Simulation summary

| crystal | space group | method | remark | net magnetic moment μ [μ_B/atom] |
|---|---|---|---|---|
| CsMnBr$_3$ (cesium manganese tribromide) | P6$_3$/mmc | HSE06 | not the ground state | 1.0 |